We ran DFT-HSE06 on wurtzite GaN co-doped with Be (25% of cation sites) and Zr (25% of cation sites) (0 GPa, Ga24Be12Zr12N48 quasirandom supercell, single configuration) (remark: not checked against measurements) and found that its ε⊥(0) relative to c at fixed strain is 12.88 and its static relative permittivity εr along c at constant strain is 19.21. We ran DFT-r2SCAN on wurtzite ZnO containing 8.33 at.% cadmium relative to total cations ((0001)-oriented film at -3% biaxial strain, single Zn44Cd4O48 special quasirandom structure) (remark: not checked against measurements) and found that its ε⊥(0) relative to c at fixed strain is 8.76 and its static relative permittivity εr along c at constant strain is 9.40. We ran DFT (LDA) on wurtzite AlN co-doped with In (8.33% of cation sites) and Gd (8.33% of cation sites) (0 GPa, Al40In4Gd4N48 quasirandom supercell, single configuration) and found that its ε⊥(0) relative to c at fixed strain is 9.24 and its static relative permittivity εr along c at constant strain is 10.90. We ran DFT-HSE06 on wurtzite AlN co-doped with Sr (12.5% of cation sites) and Hf (12.5% of cation sites) (0 GPa, Al36Sr6Hf6N48 quasirandom supercell, single configuration) and found that its ε⊥(0) relative to c at fixed strain is 9.76 and its static relative permittivity εr along c at constant strain is 11.64. When wurtzite GaN co-doped with Be (16.7% of cation sites) and Ge (16.7% of cation sites) (0 GPa, Ga32Be8Ge8N48 quasirandom supercell, single configuration) is calculated with DFT (LDA) (remark: not checked against measurements), the ε⊥(0) relative to c at fixed strain is 10.08 and the static relative permittivity εr along c at constant strain is 11.11.